{"compound": "TmPd2Sn", "space_group": "Fm-3m", "method": "r²SCAN", "unscreened plasma frequency [eV]": 4.8, "RMS Fermi speed [×10⁶ m/s]": 0.62, "logarithmic moment ωln of the Eliashberg function [meV]": 6.0, "Allen–Dynes root-mean-square phonon frequency ω2 [meV]": 7.6, "Eliashberg function moment 2∫ω α²F(ω) dω [meV²]": 57, "energy below which phonons contribute 50% of the EPC constant λ [meV]": 5.5}
{"compound": "ordered BeSe0.5S0.5", "space_group": "I-42d", "system": "evaluated at temperature T = 600 K", "method": "r²SCAN", "lattice thermal conductivity κL [W m-1 K-1]": 24, "lattice contribution to thermal conductivity in the isotopically pure limit [W m-1 K-1]": 27, "polycrystalline lattice thermal conductivity (100 nm grain size) [W m-1 K-1]": 11, "lattice heat diffusivity [mm²/s]": 10, "volumetric heat capacity at constant volume [MJ/(m³ K)]": 2.44, "heat-capacity-weighted anharmonic linewidth (% of frequency)": 0.87}